Calculated properties

An N atom (bonded to 3 Si at 1.73 to 1.75 Å; 4.4 Å from the defect's centre; 1.0 Å into the 4H-SiC from the interface) at interstitial H (charge -1; 2.4 Å into the amorphous SiO2 from the interface) in a stack of nitrided SiO2 film on a 4H-SiC(11-20) substrate was studied in PBEsol ΔSCF on HSE06 geometries (remark: atoms' shifts narrowly missed their lab check; one small model of the interface), where its core-level N 1s binding-energy shift (relative to the same atom without the defect) equals -0.46 eV, its initial-state part of the N 1s shift (relative to the same atom without the defect) equals -0.51 eV and its final-state (screening) part of the N 1s shift (relative to the same atom without the defect) equals 0.05 eV.
The Cd–vacancy complex (Cd_Ga–V_N) in GaN (gallium mononitride) (charge 0, atom: N with 3 Ga at 1.90 to 1.91 Å and 1 Cd at 2.24 Å, 2.2 Å from the defect) was studied in r2SCAN ΔSCF (remark: such values missed their lab check), where its core-level N 1s binding-energy shift (relative to the perfect crystal) equals -0.67 eV, its initial-state part of the N 1s shift (relative to the perfect crystal) equals -0.56 eV and its final-state (screening) part of the N 1s shift (relative to the perfect crystal) equals -0.11 eV.
An N atom (in C6H16NSi; bonded to 2 C and Si) of reacted SiH3(NiPr2) (split into C6H16FNSi (with F from the slab, with no bond to the surface) and H (on Si)) on Si(100)-(2×1) with two F atoms per dimer, one at each end (coverage 0.85 per nm²) was studied in r2SCAN ΔSCF on r2SCAN+rVV10 geometries (remark: not checked against measurements; other products may be lower), where its core-level N 1s binding-energy shift (relative to N bonded to 2 C and Si in gaseous SiH3(NiPr2)) equals 0.14 eV, its initial-state part of the N 1s shift (relative to N bonded to 2 C and Si in gaseous SiH3(NiPr2)) equals 1.20 eV and its final-state (screening) part of the N 1s shift (relative to N bonded to 2 C and Si in gaseous SiH3(NiPr2)) equals -1.06 eV.
Within r2SCAN ΔSCF on r2SCAN+rVV10 geometries, an N atom (bonded to 2 C and Zr, and to Si of the surface; one of 3 alike) of intact adsorbed Zr(NEtMe)4 on adsorbate-free β-Si3N4(0001) (coverage 0.67 per nm²) (remark: not checked against measurements; the surface is metastable, as it has a lower form; partly dissociated, with a bond stretched by over 18%) is found to have a core-level N 1s binding-energy shift (relative to N bonded to 2 C and Zr in gaseous Zr(NEtMe)4) of 1.86 eV, an initial-state part of the N 1s shift (relative to N bonded to 2 C and Zr in gaseous Zr(NEtMe)4) of 2.77 eV and a final-state (screening) part of the N 1s shift (relative to N bonded to 2 C and Zr in gaseous Zr(NEtMe)4) of -0.91 eV.
Within r2SCAN ΔSCF, the B–Mg complex (B_Al–Mg_Al) in AlN (aluminium nitride) (charge -1, atom: N with 1 B at 1.59 Å, 2 Al at 1.89 to 1.90 Å and 1 Mg at 2.07 Å, 1.6 Å from the defect) (remark: such values missed their lab check) is found to have a core-level N 1s binding-energy shift (relative to the perfect crystal) of -0.79 eV, an initial-state part of the N 1s shift (relative to the perfect crystal) of -0.72 eV and a final-state (screening) part of the N 1s shift (relative to the perfect crystal) of -0.07 eV.
Within HSE06 ΔSCF on r2SCAN+rVV10 geometries, an N atom (in C2H6N; bonded to 2 C, and to Hf of the surface) of the adsorbed product of the step SiH(NMe2)3 → SiH(NMe2)2* + NMe2* on HfO2(-111) (monoclinic, clean surface) (coverage 0.76 per nm²) (remark: not checked against measurements; the product may have lower forms) is found to have a core-level N 1s binding-energy shift (relative to N bonded to 2 C and Si in gaseous SiH(NMe2)3) of -1.58 eV.
Within PBEsol ΔSCF on r2SCAN+rVV10 geometries, an N atom (in H3N2; bonded to H and N, and to 2 W of the surface) of the adsorbed product of the step N2H4 → NHNH2* + H* (N2H4 dissociates at a bond to H) on bare W(110) (coverage 0.88 per nm²) (remark: not checked against measurements; the product may have lower forms) is found to have a core-level N 1s binding-energy shift (relative to N bonded to 2 H and N in gaseous N2H4, after adding the adsorbate-free surface's work function) of -1.41 eV.
Within PBEsol ΔSCF on r2SCAN+rVV10 geometries, an N atom (bonded to 2 C and Sn, and to Ge of the surface; one of 2 alike) of intact adsorbed Sn(NMe2)4 on clean (100) surface of germanium with p(2×2) ordering of buckled dimers (coverage 0.78 per nm²) (remark: not checked against measurements; at best metastable, as a reacted form is lower; less sure, as electrons probably drifted into a level that the hole pulls down) is found to have a core-level N 1s binding-energy shift (relative to N bonded to 2 C and Sn in gaseous Sn(NMe2)4) of 0.42 eV.
Within r2SCAN ΔSCF on r2SCAN+rVV10 geometries, an N atom (in C9H24HfN3; bonded to 2 C and Hf; one of 2 alike) of reacted Hf(NEtMe)4 (split into C9H24HfN3 (on Mo and O) and C3H8N (on Mo)) on Mo(110) with one threefold-site O atom per two top-layer Mo atoms (2×1 periodicity) (coverage 0.55 per nm²) (remark: not checked against measurements; other products may be lower) is found to have a core-level N 1s binding-energy shift (relative to N bonded to 2 C and Hf in gaseous Hf(NEtMe)4, after adding the adsorbate-free surface's work function) of 0.14 eV, an initial-state part of the N 1s shift (relative to N bonded to 2 C and Hf in gaseous Hf(NEtMe)4, after adding the adsorbate-free surface's work function) of 1.58 eV and a final-state (screening) part of the N 1s shift (relative to N bonded to 2 C and Hf in gaseous Hf(NEtMe)4, after adding the adsorbate-free surface's work function) of -1.44 eV.
Within HSE06 ΔSCF on r2SCAN geometries, N on O's site next to Zr on Sc's site in cubic Sc2O3 (space group Ia-3) (charge 0, on the Sc site with 6 O at 2.08 to 2.16 Å, atom: N with 1 Zr at 2.02 Å and 3 Sc at 2.08 to 2.16 Å, part of the defect) (remark: such values missed their lab check) is found to have a core-level N 1s binding-energy shift (relative to N on O's site at charge -1) of 0.70 eV.
An N atom (bonded to 2 C and As; one of 2 alike) of intact adsorbed As(NMe2)3 on pristine copper (111) substrate (coverage 1.14 per nm²) was studied in PBEsol ΔSCF on r2SCAN+rVV10 geometries (remark: not checked against measurements; the hole is probably overscreened in this small cell), where its core-level N 1s binding-energy shift (relative to N bonded to 2 C and As in gaseous As(NMe2)3, after adding the adsorbate-free surface's work function) equals 0.09 eV.
Within PBEsol ΔSCF on HSE06 geometries, an N atom (bonded to 2 Si at 1.69 to 1.75 Å and 1 Al at 1.76 Å; bonded to the added Al; 3.0 Å into the amorphous Si3N4 from the interface) at a Si dangling bond (backed by three N) with Al in place of the Si (charge 0; 1.8 Å into the amorphous Si3N4 from the interface) in a stack of SiO2-on-Si3N4 structure (remark: atoms' shifts narrowly missed their lab check; one small model of the interface) is found to have a core-level N 1s binding-energy shift (relative to the mean line inside the amorphous Si3N4 without the defect) of -0.43 eV, an initial-state part of the N 1s shift (relative to the mean line inside the amorphous Si3N4 without the defect) of -0.50 eV and a final-state (screening) part of the N 1s shift (relative to the mean line inside the amorphous Si3N4 without the defect) of 0.07 eV.
An N atom (bonded to 6 Ti at 2.12 to 2.27 Å; 2.9 Å from the defect's centre; 2.2 Å into the electrode from the electrode's outer plane) at O on N's site (in the electrode's outer plane) in a stack of TiN(001)/a-ZrO2/TiN(001) stack with 5.2 extra O atoms per nm² was studied in LAK ΔSCF on r2SCAN geometries (remark: atoms' shifts narrowly missed their lab check; one small model of the interface), where its core-level N 1s binding-energy shift (relative to the same atom without the defect) equals 0.08 eV.
Within HSE06 ΔSCF, an N atom (bonded to 2 Al at 1.83 to 1.84 Å and 2 Ga at 1.91 to 2.20 Å; 2.5 Å from the defect's centre; 1.5 Å into the Al0.25Ga0.75N from the interface at the N face (000-1) of Al0.25Ga0.75N) at an N vacancy (charge -1; 3.3 Å into the Al0.25Ga0.75N from the interface at the N face (000-1) of Al0.25Ga0.75N) in a stack of Al0.25Ga0.75N capped with Si3N4 on its polar surfaces (remark: atoms' shifts narrowly missed their lab check; one small model of the interface) is found to have a core-level N 1s binding-energy shift (relative to the same atom without the defect) of -1.94 eV.
The Hf–N complex (Hf_La–N_O) in hexagonal lanthanum sesquioxide (charge -2, on the O site with 4 La at 2.37 to 2.45 Å, atom: N with 1 Hf at 2.02 Å and 4 La at 2.44 to 3.28 Å, part of the defect) was studied in r2SCAN ΔSCF (remark: such values missed their lab check), where its core-level N 1s binding-energy shift (relative to N on O's site at charge -1) equals 0.14 eV, its initial-state part of the N 1s shift (relative to N on O's site at charge -1) equals 0.16 eV and its final-state (screening) part of the N 1s shift (relative to N on O's site at charge -1) equals -0.02 eV.
An N atom (in C12H30N4W; bonded to C and W, and to Ta of the surface; one of 2 alike) of reacted W(NtBu)2(NMe2)2 (split into C10H24N3W (on N and Ta) and C2H6N (on Ta)) on bare cubic TaN(100), distorted (coverage 0.65 per nm²) was studied in RPBE ΔSCF on r2SCAN+rVV10 geometries (remark: not checked against measurements; the thin slab distorts; the surface is metastable, as it has a lower form; the slab is probably too thin, so it may be 0.4 eV off; other products may be lower), where its core-level N 1s binding-energy shift (relative to N bonded to C and W in gaseous W(NtBu)2(NMe2)2, after adding the adsorbate-free surface's work function) equals -1.12 eV.
Within PBEsol ΔSCF on HSE06 geometries, an N atom (bonded to 2 Si at 1.67 to 1.74 Å and 1 Ga at 1.97 Å; 2.7 Å from the defect's centre; 1.2 Å into the amorphous Si3N4 from the interface at the Ga face (0001) of GaN) at an N vacancy (charge +1; 3.4 Å into the amorphous Si3N4 from the interface at the Ga face (0001) of GaN) in a stack of GaN capped with Si3N4 on its polar surfaces (remark: atoms' shifts narrowly missed their lab check; one small model of the interface) is found to have a core-level N 1s binding-energy shift (relative to the same atom without the defect) of 0.84 eV, an initial-state part of the N 1s shift (relative to the same atom without the defect) of 0.98 eV and a final-state (screening) part of the N 1s shift (relative to the same atom without the defect) of -0.14 eV.
An N atom (bonded to 4 Ga at 1.93 to 1.97 Å; 3.2 Å from the defect's centre; 3.6 Å into the GaN from the interface at the N face (000-1) of GaN) at an N vacancy (charge +1; 3.6 Å into the GaN from the interface at the N face (000-1) of GaN) in a stack of fully strained Al0.25Ga0.75N epilayer on GaN(0001) was studied in HSE06 ΔSCF (remark: atoms' shifts narrowly missed their lab check; one small model of the interface; the alloy is an ordered stand-in), where its core-level N 1s binding-energy shift (relative to the mean line inside the GaN without the defect) equals 0.39 eV.
An N atom (in C6H18N3O3Zr; bonded to 2 C and Zr; one of 3 alike) of the adsorbed product of the step O-Zr(NMe2)3* + O3 → O-Zr(NMe2)2(NMeCH2-OOOH)* (earlier: Zr(NMe2)4 binds at O-H and loses NMe2 as HNMe2) on SiO2(101) (α-cristobalite, single SiOH: 4.9 nm⁻²) (coverage 0.61 per nm²) was studied in HSE06 ΔSCF on r2SCAN+rVV10 geometries (remark: not checked against measurements; the product may have lower forms), where its core-level N 1s binding-energy shift (relative to N bonded to 2 C and Zr in gaseous Zr(NMe2)4) equals 0.51 eV.
The Mg–N complex (Mg_Al–N_O) in rhombohedral lanthanum aluminium oxide (charge +2, atom: N with 2 O at 1.46 to 1.51 Å, 1 Al at 1.84 Å and 2 La at 2.42 to 2.66 Å, part of the defect) was studied in r2SCAN ΔSCF (remark: such values missed their lab check), where its core-level N 1s binding-energy shift (relative to N on O's site at charge -1) equals 6.75 eV, its initial-state part of the N 1s shift (relative to N on O's site at charge -1) equals 6.08 eV and its final-state (screening) part of the N 1s shift (relative to N on O's site at charge -1) equals 0.67 eV.
Within PBEsol ΔSCF on HSE06 geometries, an N atom (bonded to 3 Si at 1.74 to 1.87 Å; 2.6 Å from the defect's centre; 1.9 Å into the amorphous Si4O5N2 from the interface) at a Si dangling bond (backed by three Si, a centre of the Pb family) with added OH (charge 0; 0.7 Å into the Si from the interface) in a stack of Si(001) with an overlayer of Si4O5N2 (remark: atoms' shifts narrowly missed their lab check; one small model of the interface) is found to have a core-level N 1s binding-energy shift (relative to the mean line inside the amorphous Si4O5N2 without the defect) of 0.15 eV, an initial-state part of the N 1s shift (relative to the mean line inside the amorphous Si4O5N2 without the defect) of 0.84 eV and a final-state (screening) part of the N 1s shift (relative to the mean line inside the amorphous Si4O5N2 without the defect) of -0.69 eV.
An N atom (bonded to 3 Ga at 1.90 to 1.92 Å and 1 Al at 2.06 Å; 3.3 Å from the defect's centre; 1.0 Å into the GaN from the interface at the N face (000-1) of GaN) at an N dangling bond (backed by three Ga) with S in place of the N (charge 0; 0.6 Å into the GaN from the interface at the N face (000-1) of GaN) in a stack of Al2SiO5/GaN(0001) was studied in PBEsol ΔSCF on HSE06 geometries (remark: atoms' shifts narrowly missed their lab check; one small model of the interface), where its core-level N 1s binding-energy shift (relative to the same atom without the defect) equals -0.05 eV, its initial-state part of the N 1s shift (relative to the same atom without the defect) equals -0.05 eV and its final-state (screening) part of the N 1s shift (relative to the same atom without the defect) equals 0.00 eV.
An N atom (bonded to 2 H and N) of intact adsorbed N2H4 on bare Si0.5Ge0.5(100), with buckled dimers (p(2×2)) (coverage 0.82 per nm²) was studied in r2SCAN ΔSCF on r2SCAN+rVV10 geometries (remark: not checked against measurements; one random arrangement of the alloy; less sure, as electrons probably drifted into a level that the hole pulls down), where its core-level N 1s binding-energy shift (relative to N bonded to 2 H and N in gaseous N2H4) equals -0.51 eV and its final-state (screening) part of the N 1s shift (relative to N bonded to 2 H and N in gaseous N2H4) equals -2.63 eV.
An N atom (bonded to H and 2 C; donating an H bond to O) of intact adsorbed pyrrole on bare anatase TiO2(101) (coverage 0.86 per nm²) was studied in HSE06 ΔSCF on r2SCAN+rVV10 geometries (remark: not checked against measurements), where its core-level N 1s binding-energy shift (relative to N bonded to H and 2 C in gaseous pyrrole) equals -0.70 eV.
An N atom (bonded to O, and to 3 Al of the surface) of intact adsorbed NO on pristine aluminum (111) substrate (coverage 0.91 per nm²) was studied in RPBE ΔSCF on r2SCAN+rVV10 geometries (remark: not checked against measurements; at best metastable, as a reacted form is lower), where its core-level N 1s binding-energy shift (relative to N bonded to 3 H in gaseous NH3, after adding the adsorbate-free surface's work function) equals -4.00 eV.
Within RPBE ΔSCF on r2SCAN+rVV10 geometries, an N atom (in a molecule with no bond to the surface; bonded to H and 2 Si) of intact adsorbed SiMe3(NHSiMe3) on pristine iridium (111) substrate (coverage 0.98 per nm²) (remark: not checked against measurements; at best metastable, as a reacted form is lower) is found to have a core-level N 1s binding-energy shift (relative to N bonded to H and 2 Si in gaseous SiMe3(NHSiMe3), after adding the adsorbate-free surface's work function) of -0.90 eV.
Within HSE06 ΔSCF on r2SCAN+rVV10 geometries, an N atom (bonded to 2 C and Si, and to In of the surface) of intact adsorbed SiMe2(NMe2)2 on In0.5Ga0.5As(110) (clean surface) (coverage 0.69 per nm²) (remark: not checked against measurements; the alloy is an ordered stand-in) is found to have a core-level N 1s binding-energy shift (relative to N bonded to 2 C and Si in gaseous SiMe2(NMe2)2) of 0.38 eV.
An N atom (bonded to 1 H at 1.02 Å and 2 Si at 1.75 Å; 4.6 Å from the defect's centre; 4.6 Å into the amorphous Si2N2O from the other interface) at an O vacancy (charge 0; 2.8 Å into the amorphous Si2N2O from the interface) in a stack of Si2N2O on Si(001) was studied in HSE06 ΔSCF (remark: atoms' shifts narrowly missed their lab check; one small model of the interface), where its core-level N 1s binding-energy shift (relative to the mean line inside the amorphous Si2N2O without the defect) equals 0.58 eV.